Simulation summary

formula; space group; case; method; remark; result
BaSr2ZnF8; P2/m; neutral F vacancy (3-fold site), 36-atom cell, from the pure elements; DFT-r2SCAN; -; formation energy E_f 5.8 eV
AsSeCl; P21/m; two-dimensional structure, layer number N = 1; DFT (LDA); -; electron affinity (EA) 4.8 eV
Ge7SSe2Te4; Cm; point defect V(Se)[0] (6-fold site), 42-atom supercell; DFT-HSE06; -; "calculated max. energy gap near EF 0.331 eV; calculated electronic gap between occupied and empty levels 0.227 eV"
KBiSTe; R3m; point defect Se(Te), 1 out of 7; DFT-r2SCAN; -; "unit-cell edge length a 4.321 Å; lattice parameter c 23.42 Å; average nearest-neighbor distance at the 3-coordinate dopant site 2.955 Å; change in cell volume per atom -1.288 %"
GaAl2Sb3; P2; point defect V(Ga)[0], 24-atom host supercell, chemical potentials taken from the elemental phases; optB88-vdW; doubtful: it includes the strain energy of another functional's geometry; formation energy E_f 2.2 eV
tetragonal Pt3Al; P4/mbm; point defect Zr(Al), 1 out of 8; DFT-PBEsol; -; substitutional energy -1.3 eV
Ti5Se3S; Cm; -; DFT-PBEsol; -; V/N 17 Å³ per atom
SrHfCu4Al2; P-6m2; point defect Sr(i)[0], 32-atom supercell; HISS; -; electronic DOS in a window of about ±0.4 eV centered on the Fermi energy 0.301 states/eV per atom
Sr2NiGe; R3m; (11-20) facet, 10.5 Å thick; DFT (LDA); -; work function Φ 3.0 eV
Sr2Sn; Pnma; (001) facet, 15.0 Å thick; SOGGA; -; electron affinity (EA) 2.4 eV
Rb2RhF6; P-3m1; (11-20) facet, 11.8 Å thick; WC; -; "electronic DOS in a window of about ±0.2 eV centered on the Fermi energy 0.813 states/eV per atom; spin polarization around the Fermi energy -96.98 %; largest atomic spin magnetic moment 0.722 μ_B"
BiSb3S3Te3; Pm; two-dimensional structure, layer number N = 1; rVV10; -; heat of formation -0.2 eV atom⁻¹